formula, method, interface separation energy [J/m2], shortest nearest-neighbour distance across the interface [angstrom], work function difference (film minus the substrate) [eV]
Pm-3m ScPt(110) on Cmcm BaPd(010), r²SCAN+rVV10, 1.42, 2.70, 1.55